First-principles data

## triclinic H4AlInCl10 (P1)
rev-vdW-DF2 results
mixing energy relative to H2AlCl5 and H2InCl5 in the P1 structure: -0.297 meV/atom